Computed values

| Crystal | Space group | System | Theory | Calculated energy gap [eV] |
|---|---|---|---|---|
| TiW₂Si₃ | Cm | - | WC | 0.00 |
| In₆TeSSe₄ | Cm | -3.6% biaxial strain in (001), no Poisson relaxation | optB88-vdW | 0.75 |
| Ti₂GeO₆ | C2 | - | DFT-PBEsol | 3.81 |
| ordered Cs₀.₅Na₀.₅Cl | R3̄m | - | GW (G₀W₀@PBE) | 7.17 |